URh2As2 in P4/nmm by DFT (r2SCAN) -> largest atomic moment 2.56 μB, magnetisation 0.08 T, size of the spin polarisation at Fermi level 15 %, lead of parallel spins over the best other order -71 meV per magnetic atom